First-principles data

- V2Ir3Al (P4/mmm), (110) surface, 3.9 Å film: HSEsol+SOC calculated E_gap 0.00 eV
- monoclinic Ag₂GeSeTe₂ (Cm), Bi_Te defect, 1 in 12: vdW-DF2 calculated energy gap between occupied and unoccupied states 0.000 eV